{"formula": "ZnNi3Y4", "sg": "Pmm2, orthorhombic", "xc": "r²SCAN", "occupation n_4d per Y atom": 2.2, "barycentre of the filled part of the Y 4d band referenced to the Fermi energy [eV]": -1.83, "occupation n_3d per Ni atom": 8.9, "barycentre of the filled part of the Ni 3d band referenced to the Fermi energy [eV]": -1.80, "occupation n_3d per Zn atom": 9.9, "barycentre of the filled part of the Zn 3d band referenced to the Fermi energy [eV]": -7.43}